When the Si-Si bond rupture of SiH-Si under attack by HF2⁻ (with NH4⁺) in aqueous solution, at a corner of a ten-atom cage of silicon with H caps, as on a (111) face (cluster model) (3 additional explicit water molecules, 1 M preassociated etchant, associative pathway) is calculated with ωB97M-V/SMD//B3LYP-D4 (remark: this method missed its lab check), the relative electronic energy of the pre-reactive complex (separated reactants set to zero) is -22.6 kJ mol⁻¹, the electronic energy of the first transition state (Si–F bond formation with 2 hydrogen transfers) with respect to the isolated reactants is 19.5 kJ mol⁻¹, the first-intermediate (adduct) electronic energy relative to the free reactants is 7.4 kJ mol⁻¹, the electronic energy of the second intermediate (bond cleaved, new group on the central atom) relative to the separated reactants is 50.5 kJ mol⁻¹, the ΔE_elec of the third TS (2 H transfers) relative to the isolated reactants is 74.5 kJ mol⁻¹ and the Eel(product complex) − Eel(separated reactants) is -96.2 kJ mol⁻¹.
When Zr-O bond breaking by aqueous H2O2 in the Zr(OSiH3)2(OH)-OSiH3 cluster model of Zr silicate without splitting the etchant's O-O bond (3 extra explicit H2O, [etchant] = 1 M, incoming ligand coordinates to the metal first) is calculated with ωB97M-V/SMD//B3LYP-D4 (remark: this method missed its lab check; includes the metal's uptake of water; the metal may hold too few waters; forms with a further bridge, which can be much lower, were left out), the relative electronic energy of the pre-reactive complex (separated reactants set to zero) is -103.3 kJ mol⁻¹, the ΔE_elec of TS1 (Zr-O formation) vs. separated reactants is -77.3 kJ mol⁻¹, the electronic energy of intermediate I1 (bond retained, non-aqua ligand newly attached to the metal) measured from the separated-reactant limit is -102.9 kJ mol⁻¹, the ΔE_elec of transition state TS2 (2-fold H transfer) vs. separated reactants is -63.5 kJ mol⁻¹, the electronic energy of the second intermediate (bond intact, new non-water ligand on the metal) relative to separated reactants is -97.5 kJ mol⁻¹ and the ΔE_elec of the third TS (2 H transfers) relative to the isolated reactants is -83.3 kJ mol⁻¹.
We ran ωB97M-V/SMD//B3LYP-D4 on the aqueous cleavage of the In-O bond of In(OH)2(H2O)-OZn(OH)(H2O)2 (a cluster model of an oxide of In, Ga, Zn or Sn, such as IGZO or ITO) by H3PO4 (3 further explicit waters, etchant at 1 mol/L, a path on which the metal first binds the new group) (remark: this method missed its lab check; includes the metal's uptake of water; the metal may hold too few waters; forms with a further bridge, which can be much lower, were left out) and found that its relative electronic energy of the pre-reactive complex (separated reactants set to zero) is -150.0 kJ mol⁻¹, its ΔE_elec of TS1 (In-O formation) vs. separated reactants is -139.1 kJ mol⁻¹, its ΔEel of the intermediate vs. separated reactants (scissile bond intact, new non-aqua ligand on the metal) is -169.4 kJ mol⁻¹, its relative electronic energy of transition state 2 (In-O scission and H transfer, separated reactants as zero) is -126.7 kJ mol⁻¹ and its Eel(product complex) − Eel(separated reactants) is -160.1 kJ mol⁻¹.
When the aqueous cleavage of the Si-O bond of Si(CH3)2-O in the ring Si(CH3)2O(SiH2O)3 (a cluster model of a low-k organosilicate) by F⁻ (1 M etchant, 3 more waters treated explicitly, associative channel) is calculated with ωB97M-V/SMD//B3LYP-D4 (remark: this method missed its lab check), the relative electronic energy of the pre-reactive complex (separated reactants set to zero) is -32.2 kJ mol⁻¹, the ΔE_elec of TS1 (Si-F formation) vs. separated reactants is -7.1 kJ mol⁻¹, the electronic energy of the adduct intermediate relative to the separated reactants is -16.5 kJ mol⁻¹, the ΔE(TS2, Si–O cleavage) relative to separated reactants is 2.2 kJ mol⁻¹ and the Eel(product complex) − Eel(separated reactants) is -14.6 kJ mol⁻¹.
When Si–Si bond cleavage by aqueous NH2O⁻ at the (100)-like SiH(OH)-Si edge site of the H-terminated Si10 cage cluster (1 M etchant, 3 more waters treated explicitly, associative channel) is calculated with ωB97M-V/SMD//B3LYP-D4 (remark: this method missed its lab check), the relative electronic energy of the pre-reactive complex (separated reactants set to zero) is -93.1 kJ mol⁻¹, the electronic energy of the first transition structure (Si–O formation accompanied by H transfer) measured from the reactants at infinite separation is -46.3 kJ mol⁻¹, the first-intermediate (adduct) electronic energy relative to the free reactants is -88.2 kJ mol⁻¹, the second-transition-state electronic energy ΔE measured from the isolated reactants (Si–Si bond scission) is -79.0 kJ mol⁻¹, the electronic energy of the second intermediate (bond cleaved, new group on the central atom) relative to the separated reactants is -85.3 kJ mol⁻¹ and the electronic energy change from the separated reactants to transition state 3 (hydrogen transfer) is -57.0 kJ mol⁻¹.
We ran ωB97M-V/SMD//B3LYP-D4 on the aqueous cleavage of the Si-Si bond of SiF3-SiH2BH3⁻ (a cluster model of boron-doped silicon) by HF2⁻ (3 further explicit waters, etchant at 1 mol/L) (remark: this method missed its lab check; continuum solvation is poor at so high a charge) and found that its relative electronic energy of the pre-reactive complex (separated reactants set to zero) is -19.7 kJ mol⁻¹ and its Eel(product complex) − Eel(separated reactants) is -206.2 kJ mol⁻¹.
We ran ωB97M-V/SMD//B3LYP-D4 on the Ge-H bond cleavage of cluster GeH(SiH3)2-H (SiGe model) by H2O(aq) helped by H3PO4 (3 additional explicit water molecules, 1 M etchant, direct pathway without adduct formation) (remark: this method missed its lab check) and found that its relative electronic energy of the pre-reactive complex (separated reactants set to zero) is -24.8 kJ mol⁻¹, its electronic energy of the transition state relative to the separated reactants (Ge-O forms, Ge-H breaks and H transfer) is 96.4 kJ/mol and its Eel(product complex) − Eel(separated reactants) is 1.5 kJ mol⁻¹.
When the aqueous cleavage of the Si-N bond of Si(NH2)2(OH)-NH2 (a cluster model of silicon nitride) by F⁻ with NH4⁺ (3 further explicit waters, etchant at 1 mol/L, its parts already together, associative path) is calculated with ωB97M-V/SMD//B3LYP-D4 (remark: this method missed its lab check), the relative electronic energy of the pre-reactive complex (separated reactants set to zero) is -50.2 kJ mol⁻¹, the ΔE_elec of TS1 (Si-F formation) vs. separated reactants is -18.8 kJ mol⁻¹, the electronic energy of the adduct intermediate relative to the separated reactants is -81.4 kJ mol⁻¹, the ΔE(TS2, Si–N cleavage) relative to separated reactants is -52.7 kJ mol⁻¹ and the Eel(product complex) − Eel(separated reactants) is -123.3 kJ mol⁻¹.